GGA-PBEsol predicts that WTaSi2C4 [P3m1] has a density of states within about 0.2 eV of the Fermi energy of 0.408 states/eV per atom, a Hill-averaged shear modulus GH of 89.32 GPa, a Young's modulus (Voigt–Reuss–Hill average) of 236.6 GPa, a C11 of 373.4 GPa, a C12 of 125.6 GPa and a C13 of 145.5 GPa.
HISS predicts that AlIrCoTi [Pmmm] (fixed TiCoNiAl cell) has a density of states within about 0.2 eV of the Fermi energy of 0.167 states/eV per atom, a degree of spin polarisation around EF of 82.03 % and a largest on-site spin moment of 1.546 μ_B.
r²SCAN predicts that Nb5Ag [Cmmm] (-3% uniaxial strain along [100]) has a density of states within about 0.2 eV of the Fermi energy of 0.953 states/eV per atom, an E_strained − E_unstrained of 7.025 meV/atom and a σ (uniaxial, tension positive) of -4.307 GPa.
HISS+SOC gives VTaZrSi6 [P2] a density of states within about 0.2 eV of the Fermi energy of 0.192 states/eV per atom.
HSE gives Pd5Mn [P-62m] (shear strain of +6.75% between the [1-100] and [11-20] directions) (remark: not the ground state) a density of states within about 0.2 eV of the Fermi energy of 0.510 states/eV per atom, a degree of spin polarisation around EF of -58.56 %, a largest on-site spin moment of 4.472 μ_B, an E_strained − E_unstrained of 10.96 meV/atom and a shear stress component of 3.360 GPa.
r²SCAN+SOC gives Zn4SnTe5 [I4/mmm] a density of states within about 0.2 eV of the Fermi energy of 0.261 states/eV per atom.
HSE predicts that W2TaTi [Pmmm] has a density of states within about 0.2 eV of the Fermi energy of 0.941 states/eV per atom and a mean carrier speed at the Fermi energy of 5.558 10⁵ m/s.
r²SCAN gives CuMo3 [Pm-3n] a density of states within about 0.2 eV of the Fermi energy of 0.720 states/eV per atom, a Hill-averaged shear modulus GH of 104.1 GPa, a Young's modulus (Voigt–Reuss–Hill average) of 274.4 GPa, a C11 of 468.1 GPa, a C12 of 142.9 GPa and a C44 of 76.60 GPa.
r²SCAN predicts that Hf2Ta2GeSi [P4mm] has a density of states within about 0.2 eV of the Fermi energy of 0.572 states/eV per atom.
rMS-RPBEl predicts that vanadium tetraphosphide [C2/c] has a density of states within about 0.2 eV of the Fermi energy of 0.436 states/eV per atom.
AM05 predicts that InNb3 [P6_3/mmc] has a density of states within about 0.2 eV of the Fermi energy of 1.321 states/eV per atom.
Experimentally, unstrained CrS (monoclinic, C2/c) has an ordered moment of 3.4 μB (for Cr, neutron diffraction). DFT-LDA gives NiAs-type CrS [P63/mmc] (on the lattice of NbS) a density of states within about 0.2 eV of the Fermi energy of 1.287 states/eV per atom, a mean carrier speed at the Fermi energy of 2.050 10⁵ m/s, a degree of spin polarisation around EF of 33.89 % and a largest on-site spin moment of 2.418 μ_B.
WC gives CoCuAl [I4mm] (-3.6% uniaxial strain along [110]) a density of states within about 0.2 eV of the Fermi energy of 0.550 states/eV per atom and a mean carrier speed at the Fermi energy of 3.538 10⁵ m/s.
rev-vdW-DF2 gives MoCr3Nb2 [R-3m] ((0001)-plane biaxial strain: +1%, cell clamped out of plane) a density of states within about 0.2 eV of the Fermi energy of 1.286 states/eV per atom.
PBEsol+SOC predicts that PdZr [P4/nmm] (fixed TaPd cell) has a density of states within about 0.2 eV of the Fermi energy of 0.777 states/eV per atom.
SCAN gives rock-salt tungsten monocarbide (fixed TiC cell) a density of states within about 0.2 eV of the Fermi energy of 0.488 states/eV per atom.